Calculated properties

B20 osmium monosilicide, -1% biaxial strain in the (111) plane by MACE-MPA-0 (machine-learned potential) → lowest optical phonon frequency at Γ (imaginary shown as negative) 84.98 cm⁻¹
α-PbO2-type SnO2 in Pbcn by GGA-PBEsol → lowest optical phonon frequency at Γ (imaginary shown as negative) 135.4 cm⁻¹